Calculated properties

With r²SCAN, we obtain for Sr2TaN3 (Cmc2_1, orthorhombic) (remark: without LO-TO splitting) a highest optical phonon frequency at Γ of 885 cm⁻¹.

Calculations on Ba2NiFe10Sn2O22 (P-3m1, trigonal) with r2SCAN+U yield an average self-force constant of Ba of 79 N/m, an average self-force constant of Ni of 229 N/m, an average self-force constant of Fe of 279 N/m, an average self-force constant of Sn of 389 N/m and an average self-force constant of O of 199 N/m.

With r2SCAN+SOC, we obtain for holes in FeRuP4 (P2/m, monoclinic) (remark: The undoped crystal's own electrons and holes change the coefficient by 10 μV/K or more up to 10¹⁹ per cm³ at 600 K and up to 10²⁰ at 900 K, and the second set's often at heavier doping and lower temperature too. Those values hang on the gap, and on giving electrons and holes the same relaxation time. r2SCAN usually makes a gap too narrow. HSE06 gives these bands a gap of 1.11 eV) a S at carrier concentration 1e+18 cm⁻³ and T = 900 K of 70 uV/K, a S at carrier concentration 1e+19 cm⁻³ and T = 900 K of 136 uV/K, a S at carrier concentration 1e+20 cm⁻³ and T = 900 K of 332 uV/K and a S at carrier concentration 1e+21 cm⁻³ and T = 900 K of 194 uV/K.

Calculations on double perovskite CaMnTi2O6 (P4_2mc, tetragonal) with r2SCAN+U yield an average self-force constant of Ca of 122 N/m, an average self-force constant of Mn of 131 N/m, an average self-force constant of Ti of 334 N/m and an average self-force constant of O of 190 N/m.

With r2SCAN+rVV10, we obtain for KSn2Br5 (I4/mcm, tetragonal) a distance between the nearest tin and bromine atoms of 2.77 angstrom and a distance between the nearest potassium and bromine atoms of 3.49 angstrom.

With r²SCAN, we obtain for SrSi2B2O8 (Pnma, orthorhombic) a maximum polar-mode LO frequency ωLO of 1217 cm⁻¹.

With r²SCAN, we obtain for wurtzite-stannite Ag2ZnGeS4 a √⟨u_a²⟩ of Ag at 298 K of 0.200 angstrom, a √⟨u_b²⟩ of Ag at 298 K of 0.152 angstrom, an rms thermal displacement of Ag atoms parallel to c at 298 K of 0.150 angstrom, a √⟨u_a²⟩ of Zn at 298 K of 0.120 angstrom, a √⟨u_b²⟩ of Zn at 298 K of 0.124 angstrom and an rms thermal displacement of Zn atoms parallel to c at 298 K of 0.124 angstrom.

With HSE06+SOC, we obtain for holes in BiAsS3 (Pnma, orthorhombic) a S at carrier concentration 1e+18 cm⁻³ and T = 300 K of 620 uV/K, a S at carrier concentration 1e+19 cm⁻³ and T = 300 K of 422 uV/K, a S at carrier concentration 1e+20 cm⁻³ and T = 300 K of 234 uV/K and a S at carrier concentration 1e+21 cm⁻³ and T = 300 K of 66 uV/K.